{"compound": "low-density amorphous InGaZnO4 (5.53 g/cm³)", "system": "O atom (bonded to 1 Ga and 3 Zn; to 1 Ga and 2 Zn without the defect; 3.55 Å from the defect) at an O vacancy holding one H (charge +1; as H on metal; the missing O was bonded to 1 Ga and 2 Zn; nearest metals Ga at 1.7 Å, Zn at 1.8 Å, Zn at 2.4 Å, Zn at 3.3 Å and Zn at 3.4 Å)", "method": "LAK on r2SCAN geometries", "remark": "such values missed their lab check; a learned potential made the glass", "¹⁷O QCC (C_Q) [MHz]": 3.98}
{"compound": "amorphous In-Ga-Zn-O (In:Ga:Zn = 1:1:2)", "system": "O atom (bonded to 1 In and 2 Ga; 3.03 Å from the defect) at an O vacancy holding two H (charge 0; as two H on metals; the missing O was bonded to 1 In, 1 Ga and 2 Zn; nearest metals In at 1.9 Å, Zn at 2.4 Å, Zn at 2.4 Å, Ga at 2.7 Å and Zn at 3.4 Å)", "method": "LAK on r2SCAN geometries", "remark": "such values missed their lab check; a learned potential made the glass; includes a lasting rearrangement of the glass", "¹⁷O QCC (C_Q) [MHz]": 5.26}
{"compound": "amorphous In-Ga-Zn-O (In:Ga:Zn = 3:1:2)", "system": "O atom (bonded to 2 In and 1 Ga; 2.95 Å from the defect) at interstitial H (charge -1; as H on metal; nearest metals In at 1.7 Å, Ga at 2.9 Å, In at 3.0 Å, In at 3.4 Å and In at 3.4 Å)", "method": "r2SCAN", "remark": "such values missed their lab check; a learned potential made the glass; usually not the lowest form at this charge", "¹⁷O QCC (C_Q) [MHz]": 5.48, "EFG asymmetry parameter η": 0.44}
{"compound": "amorphous gallium zinc oxide with an atomic Ga:Zn ratio of 5:1", "system": "O atom (bonded to 3 Ga; 3.12 Å from the defect) at an O vacancy holding two H (charge 0; as two H on metals; the missing O was bonded to 3 Ga; nearest metals Ga at 1.6 Å, Ga at 2.0 Å, Ga at 2.1 Å, Ga at 3.5 Å and Ga at 3.5 Å)", "method": "LAK on r2SCAN geometries", "remark": "such values missed their lab check; a learned potential made the glass", "¹⁷O QCC (C_Q) [MHz]": 4.96}
{"compound": "amorphous In-Ga-Zn-O (In:Ga:Zn = 10:1:1)", "system": "O atom (bonded to 3 In and 1 Zn at 2.08 to 2.21 Å), melt-quench model no. 2, without defects", "method": "LAK on r2SCAN geometries", "remark": "such values missed their lab check; a learned potential made the glass", "¹⁷O QCC (C_Q) [MHz]": 2.63}
{"compound": "amorphous In-Ga-Zn-O (In:Ga:Zn = 1:3:2)", "system": "O atom (bonded to 1 In, 1 Ga and 1 Zn; 3.12 Å from the defect) at an O vacancy (charge +2; the missing O was bonded to 2 In, 1 Ga and 1 Zn; nearest metals Ga at 2.1 Å, In at 2.3 Å, Zn at 2.5 Å, In at 2.7 Å and Ga at 3.6 Å)", "method": "HSE06 on r2SCAN geometries", "remark": "such values missed their lab check; a learned potential made the glass; includes a lasting rearrangement of the glass", "¹⁷O QCC (C_Q) [MHz]": 5.13}
{"compound": "amorphous indium zinc oxide with an atomic In:Zn ratio of 1:3", "system": "O atom (bonded to 2 In and 2 Zn; 2.78 Å from the defect) at an O vacancy (charge 0; the missing O was bonded to 2 In and 2 Zn; nearest metals In at 1.7 Å, Zn at 2.3 Å, In at 2.5 Å, Zn at 2.6 Å and Zn at 3.1 Å)", "method": "r2SCAN", "remark": "such values missed their lab check; a learned potential made the glass; it may ionize in a larger cell; includes a lasting rearrangement of the glass; the sign means little, as η is near 1", "¹⁷O QCC (C_Q) [MHz]": 3.64, "EFG asymmetry parameter η": 0.99}
{"compound": "Ga2O3 in the amorphous phase", "system": "O atom (bonded to 3 Ga; 3.60 Å from the defect) at interstitial H (charge +1; as a hydroxyl; nearest metals Ga at 2.5 Å, Ga at 2.7 Å, Ga at 2.8 Å, Ga at 2.8 Å and Ga at 2.8 Å)", "method": "LAK on r2SCAN geometries", "remark": "such values missed their lab check; a learned potential made the glass", "¹⁷O QCC (C_Q) [MHz]": 5.78}